According to HSE, Sr<sub>2</sub>LaCu (P4mm) has a near-Fermi-level density of states (DOS, window half-width ≈ 0.2 eV) of 0.981 states/eV per atom.